First-principles data

Task: estimate the r2SCAN+rVV10 result for CdOI2 (P-3, no. 147).
Answer: E_form -0.63 eV per atom

Q: What does DFT-r2SCAN give for MnVN (P4/nmm, no. 129)?
A: The mean atomic volume is 10.3 Å^3/atom.

Task: estimate the DFT-r2SCAN result for YPaIr (Pnma).
Answer: mean atomic volume 23.9 Å^3/atom

Task: estimate the DFT-HSE06 result for Fe3VSeS3 (Cc, no. 9).
Answer: average altermagnetic spin splitting (HSE06) 0.066 eV

Task: estimate the DFT-r2SCAN result for Ba3BiO6 (P21/c, no. 14).
Answer: theoretical band gap E_g 0.00 eV

Task: estimate the DFT-r2SCAN result for Ni4Pd11CdSe2 (P4/mmm, no. 123).
Answer: E_form -0.13 eV per atom

Task: estimate the DFT-r2SCAN result for YZn2MoO6 (P21/c, no. 14).
Answer: mean atomic volume 13.3 Å^3/atom

Task: estimate the DFT-r2SCAN result for Ti2Pt3Ag (Pmc21, no. 26).
Answer: E_form -0.78 eV per atom

Q: What does r2SCAN+rVV10 give for InSbS (R-3m, no. 166)?
A: The mean atomic volume is 29.6 Å^3/atom.

Q: What does DFT-r2SCAN give for Sr3Y2P4 (Pnnm, no. 58)?
A: The E_form is -1.42 eV per atom.

Task: estimate the DFT-r2SCAN result for Sr2YBiSe5 (Pnma, no. 62).
Answer: theoretical minimum direct band gap 2.02 eV

Q: What does DFT-r2SCAN give for Ba3Nb2Mo2O12 (Fdd2, no. 43)?
A: The E_compound − E_competing phases is 40 meV per atom and the D(E_F) is 0.11 per eV per atom.

Task: estimate the r2SCAN+U+rVV10 result for CoSbO3 (P-3, no. 147).
Answer: mean atomic volume 13.0 Å^3/atom

Task: estimate the DFT-HSE06 result for Pb2ZrTiO6 (I4mm).
Answer: theoretical band gap E_g 3.40 eV

Task: estimate the DFT (LDA) result for Y3FeNi (C2/m).
Answer: shear elastic modulus 20 GPa and elastic modulus (E) 55 GPa

Task: estimate the DFT-r2SCAN result for Cu2AuGe (Pmma, no. 51).
Answer: E_form 0.00 eV per atom